PBEsol on HSE06 geometries gives Ti on Hf's site in HfO2 in Pca21 (charge -2, spin 1, about C1 symmetry, nucleus: Hf with 7 O at 2.06 to 2.28 Å, 3.51 Å from the atom with the most spin) (remark: hardly checked against measurements for such a metal; the electron may be partly the host's own; the isotropic part lacks core polarization) an isotropic hyperfine coupling constant of ¹⁷⁷Hf of 3.10 MHz and a dipolar ¹⁷⁷Hf hyperfine coupling constant T (A∥ = a_iso + 2T) of 0.14 MHz. B3LYP-D4/C-PCM gives the intermediate formed during Ti–O scission of the TiO₂ model cluster Ti(OH)₃-OTi(OH)₃ by aqueous HF (3 further explicit waters, etchant at 1 mol/L, a path on which the metal first binds the new group; at this point: with the bond whole and a new group other than water on the metal) a Ti–O(leaving group) distance of 1.868 Å, a Ti–F bond distance (new bond) of 1.866 Å and a new bond–leaving group bond angle of 163 deg. r2SCAN+rVV10 gives the etch step HBr(g) → Br (on 1 Y) + H (on 1 O) (HBr splitting its H-Br bond, starting over Y and O) on Y₂O₃(111) (bixbyite, Ia-3, fluorinated surface, 9.3 F/nm²) (surface unit cell of 1.94 nm²) (remark: not checked against measurements; the surface has many forms, and lower ones may exist) a reaction energy relative to the separated reactants of -1.79 eV. ωB97M-V/SMD//B3LYP-D4 predicts that the aqueous cleavage of the Si-O bond of Si(CH3)(OH)2-OSiH3 (a cluster model of a low-k organosilicate) by water (no further explicit waters, etchant at 1 mol/L, associative path) (remark: this method missed its lab check) has a Gibbs free energy of association of the separated reactants into the reactant complex at 25 °C of 8.1 kJ mol⁻¹, a ΔG of TS1 for Si-O bond formation at 25 °C with respect to the separate reactants of 120.7 kJ mol⁻¹, a ΔG_IM relative to the sum of the isolated reactants (adduct intermediate, T = 25 °C) of 115.0 kJ mol⁻¹, a Gibbs free energy ΔG at 25 °C of the second transition state, in which the Si–O bond breaks and H is transferred, referenced to infinitely separated reactants of 150.6 kJ mol⁻¹ and a free energy of the product complex with respect to the isolated reactants at 25 °C of 28.6 kJ mol⁻¹. DFT-HSE06 predicts that Mg on Ga's site with added H near the interface of SiO2 on the polar faces of GaN (3.5 Å deep in GaN, interface 1, Ga-face (0001) GaN/SiO₂) (remark: one site in one model) has a net spin moment of the cell at charge 0 of 0.00 μB. r2SCAN ΔSCF on r2SCAN+rVV10 geometries predicts that a C atom (in C4H12N2Si; bonded to 2 H and N) of the adsorbed product of the step N-SiH(NMe2)2* + H → N-SiH(NMe2)(NMeCH2)* + H2 (earlier: SiH(NMe2)3 binds at N-H and loses NMe2 as HNMe2) on (0001) face of beta-Si₃N₄ bearing 6.0 NH₂ and 6.0 NH species per square nanometre (adsorption density 0.67 nm⁻²) (remark: its lab check passed, but had no case like this; the product may have lower forms; less sure, as electrons probably drifted into a level that the hole pulls down; about the mean of a spin-split line) has a C 1s core-level binding energy (CLBE, from the surface's pre-adsorption vacuum level, aligned to one measured peak) of 288.78 eV. PBEsol on r2SCAN geometries predicts that dissolved Os in VN (vanadium(III) nitride) in P6̄m2 (chemical-potential range limited by precipitation of the pure elements or by vacancies forming spontaneously, without other compounds as competing phases) (remark: not checked against measurements) has an activation energy for interstitial diffusion at equilibrium under V-rich conditions, referenced to the most stable site of 11.03 eV and an activation energy for interstitial diffusion at equilibrium under N-rich conditions, referenced to the most stable site of 13.79 eV. RPBE ΔSCF on r2SCAN+rVV10 geometries predicts that a surface Si atom (bonded to 2 Si and 4 Ti, and to Si of the adsorbate; 0.1 Å above the adsorbate-free surface's top heavy atom; one of 2 alike) beside reacted SiH3Cl (split into SiH3 (on Si and Ti) and Cl (on Ti)) on clean (001) face of TiSi₂ in the C54 structure (adsorption density 0.64 nm⁻²) (remark: its lab check passed, but had no case like this; the thin slab distorts; the surface is metastable, as it has a lower form; other products may be lower) has a binding energy of the Si 2p3/2 photoemission line (zero at the Fermi level, calibrated using one measured line) of 99.24 eV and a ΔE_B(Si 2p3/2) relative to the substrate line of 0.16 eV. rev-vdW-DF2 gives Ni(CH₃CH(CH₃)NCHCHNC(CH₃)CH₃) on the Al-terminated Ni₂Al₃(101̄1) surface a minimum bond length from adsorbed-species nickel to surface aluminum of 2.31 Å, a minimum bond length from adsorbed-species carbon to surface aluminum of 2.12 Å, a minimum bond length from adsorbed-species nitrogen to surface aluminum of 1.96 Å, a longest carbon-carbon bond length in the adsorbate of 1.53 Å, a maximum Ni–N bond distance in the adsorbate of 2.12 Å and a maximum C–N bond distance in the adsorbate of 1.52 Å. binary-encounter-Bethe (BEB) theory on G0W0 levels//ωB97X-D3(BJ) gives gaseous SiH2(OEt)2 (name: diethoxysilane) (remark: not checked against measurements) a total electron ionization cross section at 100 eV of 18.2 Å², a total electron ionization cross section at 200 eV of 14.6 Å², a total electron ionization cross section at 500 eV of 8.66 Å² and a total electron ionization cross section at 1000 eV of 5.27 Å². DFT-r2SCAN predicts that iridium diffusion via vacancies in RhAl (rhodium aluminide) in Pm3̄m (substitutional on the Rh site, paired with a Rh vacancy, chemical potentials limited by the elemental phases or spontaneous vacancy formation, competing compounds neglected) (remark: this method missed its lab check; diffusion in real samples may be far faster) has an activation energy of diffusion with equilibrium vacancies, Rh-rich of 6.09 eV and an activation energy of diffusion with equilibrium vacancies, Al-rich of 4.30 eV. PBE0-D3(BJ)//ωB97X-D3(BJ) predicts that the gas-phase ion-pair formation e⁻ + WF5(NiPr2) → WF5⁻ + NiPr2⁺ (rearranged) + e⁻ (remark: not checked against measurements) has a reaction threshold energy from thermochemistry at 0 K of 5.37 eV. DFT (LDA) predicts that α-In₂Se₃-type monolayer Al₂Se₂Te (Se-Al-Te-Al-Se, bottom to top) (in a form that is polar, but stacked as AbBaC, on the polar form's lattice) (remark: not checked against measurements; the gap closes away from the polar form, so it's sensitive to the k-mesh) has an energy relative to the polar form of -11.60 meV per 5-atom cell. DFT-r2SCAN gives CuPd in Pm-3m (in shear on (110) along [1-11], other stresses relaxed) (remark: so low a stress is rough, and there may be a later peak) a true stress in shear at 1.4% strain of 0.38 GPa and a true stress in shear at 3.5% strain of 0.87 GPa. r2SCAN on HSE06 geometries predicts that chromium in an interstitial position next to zinc at a substitutional site in Si (elemental silicon) (charge 0, spin 2, about Cs symmetry, nucleus: Si with 3 Si at 2.34 to 2.36 Å, 1 Zn at 2.53 Å and 1 Cr at 2.61 Å, 2.61 Å from the atom with the most spin, mean of 2 alike) has an integrated spin magnetization in the atom's Voronoi volume of -0.027 electrons. harmonic transition-state theory on r2SCAN+rVV10//rev-vdW-DF2 gives the reaction MoCp(CO)2(NO)* → Mo(cyclo[CCHCHCHCH])(CO)2(NO)* + H* on Mo(321) precovered with 1.8 (Cp) per nm² (1.67 nm² surface supercell) (remark: the same calculation in rev-vdW-DF2 missed its lab check on clean surfaces' barriers; may be too fast, as any rise to the separated fragments isn't counted) a log10 of the reactive sticking coefficient at 300 °C, neglecting site blocking by the layer of 0.0. RPBE//r2SCAN+rVV10 predicts that the etch step (*O)SiF3 + Cl(g) → *O• + SiClF3(g) (Cl• breaking the last Si-O back bond, from the Si side; once the site has reacted with 2 HF) on a-SiO₂ with 4.1 F/nm² (initial bond lengths at one Si site: Si–F 1.56, 1.57, 1.57 Å, Si–O 1.60 Å, cell area 1.45 nm²) (remark: r2SCAN+rVV10 missed its lab check on barriers; one patch of a glass that a learned potential made; one site of one small amorphous model; semilocal DFT tends to lower or remove radicals' barriers; the surface is metastable, as it has a lower form) has a ΔE‡ relative to the adsorbed state of 1.21 eV, a reverse activation barrier relative to the adsorbed products of 0.41 eV and an overall activation energy with desorption included, taken as the largest climb from any state to a later one of 1.39 eV. DFT-r2SCAN gives an unsaturated bond on a Ge atom bonded to three other Ge atoms, close to the interface of SiO₂ on Ge(001) (1.1 Å into the Ge from interface 2, total charge 0, reaction: Ge-H → bare Ge + H in a nearby bond) (remark: one path at one site in one model; the products have a lower arrangement; only H's modes are counted; not checked against measurements) a zero-point energy correction to the forward activation energy, with hydrogen of -0.059 eV, a ZPE correction to E_a,fwd with D in place of H of -0.042 eV, a zero-point vibrational energy correction to the reverse activation barrier, ordinary hydrogen (¹H) of -0.054 eV, a zero-point energy correction to the reverse barrier for deuterium of -0.039 eV, a ZPE correction to ΔE_rxn with ordinary hydrogen (protium) of -0.005 eV and a ZPE correction to the reaction energy (D) of -0.003 eV. r2SCAN+rVV10 predicts that 3-atom Nb nucleus on a Cu(100) substrate (most stable horizontal arrangement) has a shortest Nb-Nb bond length in the cluster of 2.42 Å, a nearest-neighbour distance to surface Cu of 2.52 Å, a sum of the Bader charges of the cluster atoms of 1.21 e, a μ_spin(cluster), Hirshfeld of 0.0 μB and a cluster/support interaction energy with the isolated cluster kept at its adsorbed geometry (positive for attraction) of 8.54 eV. rev-vdW-DF2 predicts that the reaction AlH(CH3)2* → AlH(CH3)* + CH3* on Al/Ni-terminated NiAl(110) precovered with 3.7 (Cp) per nm² (1.64 nm² cell) (remark: this method missed its lab check on clean surfaces' barriers; the layer rearranges into a higher form than its reference, and a lower one may exist; the barrier may be far too high, as the path may not begin at the reactant's lowest pose) has an E_TS − E_IS, with the adsorbed reactant as initial state of 0.55 eV. RPBE//r2SCAN+rVV10 gives the ligand transfer F* + SiBr4 → Br* + SiFBr3, which hands Br to a top Al atom (originally bonded to 2 O and 2 F) on amorphous Al2O3 with 7.2 F per nm² (1.11 nm² cell) (remark: r2SCAN+rVV10 missed its lab check on barriers; one patch of a glass that a learned potential made; the surface is metastable, as it has a lower form) a ΔE‡ relative to the adsorbed state of 0.71 eV, an E_TS − E_separated reactants of 0.90 eV, a reverse activation barrier relative to the adsorbed products of 0.79 eV and an overall activation energy with desorption included, taken as the largest climb from any state to a later one of 0.90 eV. HSE06 + a hydrogenic model with r2SCAN's band mass gives a tellurium-on-phosphorus substitution in c-boron monophosphide (remark: this method missed its lab check) a (1+/0) defect level above the top of the valence band of 1.91 eV and a (1+/0) defect level below the bottom of the conduction band of 0.06 eV. HSE06 on r2SCAN geometries predicts that an O atom (bonded to 4 Zn; 3.12 Å from the defect) at an O vacancy holding one H (charge +1; as H on metal; the missing O was bonded to 2 In and 2 Zn; nearest metals Zn at 2.0 Å, In at 2.2 Å, Zn at 2.3 Å, In at 2.4 Å and In at 2.8 Å) in amorphous In-Zn oxide (In:Zn = 1:5) (remark: such values missed their lab check; a learned potential made the glass; the sign means little, as η is near 1) has a ¹⁷O C_Q of -3.10 MHz. ωB97M-V/SMD//B3LYP-D4 gives the aqueous cleavage of the B-O bond of BF2-OSi(OH)3 (a cluster model of borosilicate glass) by H2F3⁻ (3 further explicit waters, etchant at 1 mol/L, associative path) (remark: this method missed its lab check; the change with temperature is unreliable) a Gibbs energy of activation at 80 °C taken as the largest increase from the reactants or any preceding minimum on or off the reaction path of 90.5 kJ mol⁻¹ and a log10 of the Eyring rate constant per bond (s⁻¹) at 80 °C and 1 M etchant of -0.5.